First-principles data

crystal; space group; system; method; remark; result
monoclinic Ba2ThAg2Se5(010) slab; C2/m; 8.7 Å film; HISS; -; calculated bandgap 2.57 eV
Au7InSn2Sb2; Fmmm; Ag substituting for Au (6-fold site), 1 in 14; DFT (r2SCAN); -; electronic density of states near the Fermi level (within about 0.4 eV) 0.420 states/eV per atom
tetragonal Ca4ZnAl(110) slab; P4/mmm; 5.2 Å film; hybrid DFT (HSE06); doubtful: it includes the strain energy of another functional's geometry; surface formation energy 0.57 J m-2
KLuO2; R-3m; (11-20) surface, 10.1 Å film; DFT (r2SCAN); -; conduction band minimum below the vacuum level 1.06 eV